Computed values

rhombohedral Y2Fe3Ir (R-3m) by r2SCAN -> maximum local magnetic moment 2.82 Bohr magnetons, magnetic polarization J 0.76 T, abs(P(EF)) 41 %, E(lowest non-FM order) − E(FM) 129 meV per magnetic atom
tetragonal Fe6CoRh2 (I4/mmm), double counting: fixed, bands: r2scan, kelvin: 600 by r²SCAN+DMFT at 600 K with a fixed double counting -> spectral weight on magnetic ions normalised to the total at the poorer edge of the DMFT energy gap, assigned 0 if there is no gap or a broad band sets it 0.00 %, mean long-time local moment on iron in dynamical mean-field theory 2.32 Bohr magnetons
monoclinic MgMn6O12 (Cc) by PBEsol+DMFT at 600 K -> spectral weight on magnetic ions normalised to the total at the poorer edge of the DMFT energy gap, assigned 0 if there is no gap or a broad band sets it 24 %
Cu3Nb2N3S (P3m1) by r²SCAN+rVV10 -> formation energy from the elements -0.5 eV/atom
hexagonal Li2VMo3N6 (P6_3/mcm) by r2SCAN -> volume per atom 9 A^3/atom
orthorhombic La5Rh3Se2 (Cmmm) by r2SCAN -> net spin moment 0.0 μB/atom
triclinic In2SnO5 (P-1), spin-restricted by r²SCAN+rVV10 -> volume per atom 12 A^3/atom
orthorhombic MnVF4 (Cmmm) by r²SCAN+U -> volume per atom 13 A^3/atom
triclinic Ga2V5S8 (P1), double counting: fixed, bands: pbesol, kelvin: 600 by PBEsol+DMFT at 600 K with a fixed double counting -> spectral weight on magnetic ions normalised to the total at the poorer edge of the DMFT energy gap, assigned 0 if there is no gap or a broad band sets it 0.00 %
trigonal manganous sulfide (P-3m1) by r²SCAN+rVV10 -> maximum local magnetic moment 4.16 Bohr magnetons, magnetic polarization J 0.00 T, E(lowest non-FM order) − E(FM) -158 meV per magnetic atom [observed: MnS (α, Fm-3m): ordered moment 5 μB (for Mn, 4.2 K)]
rhombohedral Hf2TaMoMn5 (R-3m) by r2SCAN -> formation energy from the elements -0.1 eV/atom
triclinic CaTi2Te5 (P-1) by r2SCAN -> volume per atom 30 A^3/atom
Heusler Pd2TiSn(110) slab (Fm-3m) by r2SCAN -> surface energy 1.4 J/m2
monoclinic SrAcFe3O7 (P2_1) by r2SCAN -> modulus of elasticity in shear 37 GPa, Young's modulus (Y) 98 GPa
monoclinic Sc2NbO5 (P2_1/c) by r2SCAN -> calculated energy band gap 1.2 eV
hexagonal LaAl25O38 (P-6m2) by HSE06 -> net spin moment 0.0 μB/atom